Calculated properties

[RPBE] Mn solute at the bcc Mo Σ5 (001) twist grain boundary, area per solute atom of 0.99 nm² (remark: only its sign in r2SCAN was checked against measurements): free-surface minus interface segregation energy per solute atom (Rice-Wang, negative = embrittling), with the most stable site on either fracture surface = -0.33 eV
[GGA-PBEsol] F interstitial located at the Sigma 11 (113)[1-10] symmetric tilt boundary in fluorite NiSi2, area per solute atom of 0.72 nm² (remark: not checked against measurements; the cut leaves faces that lie above the crystal's plain ones): free-surface minus interface segregation energy per solute atom (Rice-Wang, negative = embrittling), with the most stable site on either fracture surface = -1.02 eV
[RPBE] F in the symmetric tilt Σ3(111)/[1-10] GB of fcc Al, area per solute atom of 0.83 nm² (remark: only its sign in r2SCAN was checked against measurements): free-surface minus interface segregation energy per solute atom (Rice-Wang, negative = embrittling), with the most stable site on either fracture surface = -1.66 eV
[r²SCAN] iridium at the coincidence-lattice interface between the (001) faces of Mo and TiN, one solute per 0.79 nm² of interface, lattice-matched at 8:9 surface cells with a 45° twist, mismatch strain of -0.7% and -0.7% taken up by TiN (remark: this method missed its lab check; an idealized interface, with no sites tried inside the TiN; may not be fully relaxed): Rice-Wang ΔW_sep per solute, solute retained on the cleaved TiN surface (< 0 embrittling) = 5.12 eV, segregation-induced change in W_sep per unit area (solute staying on the TiN fracture surface) = 1.03 J/m2
[RPBE] (101) twin boundary of MnP-structure NiSi doped with O on an interstitial site, area per solute atom of 1.01 nm² (remark: not checked against measurements; the fracture surfaces are metastable): free-surface minus interface segregation energy per solute atom (Rice-Wang, negative = embrittling), with the most stable site on either fracture surface = -1.60 eV
[r²SCAN] Na at the Σ3 (111)[1-10] symmetric tilt grain boundary in fcc Cu, one solute atom per 0.66 nm² (remark: only its sign was checked against measurements): Rice-Wang change in work of separation per solute atom, solute left in its as-cleaved position (negative if embrittling) = -1.99 eV, ΔW_sep (solute at its as-cleaved surface site) = -0.48 J/m2
[r²SCAN] Ru substituting for Co at the coincidence interface of Si-terminated CoSi2(111) with Ta-terminated WC-type TaN(0001), one solute per 0.86 nm² of interface, lattice-matched at 7:12 surface cells with a 10.9° twist, mismatch strain of -2.2% and -2.2% taken up by TaN (remark: this method missed its lab check; an idealized interface, with no sites tried inside the TaN; the conductor would break within itself first): Rice-Wang ΔW_sep per solute, solute retained on the cleaved TaN surface (< 0 embrittling) = 1.56 eV, segregation-induced change in W_sep per unit area (solute staying on the TaN fracture surface) = 0.29 J/m2
[RPBE] silver at the coincidence-lattice interface of molybdenum (110) with the tantalum-terminated (0001) face of WC-type TaN, one solute per 1.05 nm² of interface, lattice-matched at 15:14 surface cells with a 0.4° twist, mismatch strain of 1.4% and -0.7% taken up by TaN (remark: the same calculation in r2SCAN missed its lab check; an idealized interface, with no sites tried inside the TaN): Rice-Wang change in work of separation per solute atom, solute on the Mo fracture surface (negative if embrittling) = -1.62 eV
[RPBE] Zr at the Mo/β-Si3N4 coincidence phase boundary, (110) plane of Mo against (0001) plane of β-Si3N4, one solute per 1.05 nm² of interface, lattice-matched at 15:2 surface cells with a 19.5° twist, mismatch strain of 3.6% and 1.5% taken up by Si3N4 (remark: the same calculation in r2SCAN missed its lab check; an idealized interface, with no sites tried inside the Si3N4; the fracture surfaces are metastable): Rice-Wang change in work of separation per solute atom, solute on the Mo fracture surface (negative if embrittling) = 0.47 eV
[GGA-PBEsol] Ge at the coincidence interface of Ru(0001) with N-terminated TiN(111), one solute atom per 1.01 nm², matched at 16:13 surface cells, rotated by 13.9°, TiN strained by 0.3% and 0.3% (remark: the same calculation in r2SCAN missed its lab check; an idealized interface, with no sites tried inside the TiN): Rice-Wang change in work of separation per solute atom, solute on the Ru fracture surface (negative if embrittling) = -1.31 eV
[GGA-PBEsol] interstitial C at the Al-terminated θ-CuAl2(001)/N-terminated WC-type TaN(0001) coincidence interface, one solute per 1.08 nm² of interface, lattice-matched at 3:15 surface cells with a 15° twist, mismatch strain of 0.1% and -3.7% taken up by TaN (remark: the same calculation in r2SCAN missed its lab check; an idealized interface, with no sites tried inside the TaN; the fracture surfaces are metastable; the conductor would break within itself first): Rice-Wang ΔW_sep per solute, solute retained on the cleaved CuAl2 surface (< 0 embrittling) = -0.55 eV
[r²SCAN] Ru occupying Sc sites at the coincidence-lattice interface of Al3Sc(111) against Ti-terminated TiN(111), one solute per 0.87 nm² of interface, lattice-matched at 1:4 surface cells with a 0° twist, mismatch strain of -3.4% and -3.4% taken up by TiN (remark: this method missed its lab check; an idealized interface, with no sites tried inside the TiN; the conductor would break within itself first): Rice-Wang ΔW_sep per solute, solute retained on the cleaved Al3Sc surface (< 0 embrittling) = 0.09 eV, segregation-induced change in W_sep per unit area (solute staying on the Al3Sc fracture surface) = 0.02 J/m2
[GGA-PBEsol] Ru at the coincidence interface of Mo(110) with Ti(0001), one solute atom per 1.05 nm², matched at 15:14 surface cells, rotated by 0.4°, Ti strained by 1.4% and -0.6% (remark: the same calculation in r2SCAN missed its lab check; an idealized interface, with no sites tried inside the Ti; the partner has distorted; may depend strongly on the coverage; a lower, rearranged form isn't counted): Rice-Wang change in work of separation per solute atom, solute on the Ti fracture surface (negative if embrittling) = 1.66 eV
[RPBE] Ga-decorated Mo(110)–bcc Ta(110) coincidence interface, areal solute density 1/0.63 nm⁻², commensurate 9:8 surface cells, θ = 19.5°, ε(Ta) = 1.1%, 1.1% (remark: the same calculation in r2SCAN missed its lab check; an idealized interface, with no sites tried inside the Ta; an atom of the conductor has entered the other material): Rice-Wang change in work of separation per solute atom, solute on the Mo fracture surface (negative if embrittling) = -1.30 eV
[r²SCAN] Ru_Sc substitutional defect at the coincidence-site interface of Al3Sc(111) and Ta-terminated WC-structured TaN(0001), one solute per 0.87 nm² of interface, lattice-matched at 1:4 surface cells with a 0° twist, mismatch strain of -1.6% and -1.6% taken up by TaN (remark: this method missed its lab check; an idealized interface, with no sites tried inside the TaN; the host has moments that may be an artifact; the conductor would break within itself first): Rice-Wang ΔW_sep per solute, solute retained on the cleaved Al3Sc surface (< 0 embrittling) = -0.17 eV, segregation-induced change in W_sep per unit area (solute staying on the Al3Sc fracture surface) = -0.03 J/m2
[GGA-PBEsol] Ga at the (11-21)[1-100] symmetric tilt grain boundary in hcp Ru, one solute atom per 0.84 nm² (remark: only its sign in r2SCAN was checked against measurements): Rice-Wang change in work of separation per solute atom, solute left in its as-cleaved position (negative if embrittling) = -1.49 eV
[RPBE] Ni at the Ir/β-Si3N4 coincidence phase boundary, (111) plane of Ir against (0001) plane of β-Si3N4, one solute per 1.60 nm² of interface, lattice-matched at 25:3 surface cells with a 30° twist, mismatch strain of 3.2% and 3.2% taken up by Si3N4 (remark: the same calculation in r2SCAN missed its lab check; an idealized interface, with no sites tried inside the Si3N4; the fracture surfaces are metastable): Rice-Wang change in work of separation per solute atom, solute on the Ir fracture surface (negative if embrittling) = 0.26 eV